Calculated properties

Task: estimate the DFT (r2SCAN) result for FeNi9Si2 (P4/mmm).
Answer: bulk modulus K 229 GPa